We ran DFT-PBEsol on InAl4As3Sb2 (R3m, rhombohedral) and found that its formation energy per atom is -0.23 eV/atom.